At the PBEsol on HSE06 geometries level, platinum in an interstitial position in wurtzite GaN (charge +1, spin 1/2, about C1 symmetry, nucleus: Ga with 4 N at 1.89 to 2.10 Å and 1 Pt at 2.45 Å, 2.45 Å from the atom with the most spin) (remark: the sign means little, as η is near 1) shows a nuclear quadrupole coupling constant (NQCC) of gallium-69 of 33.8 MHz.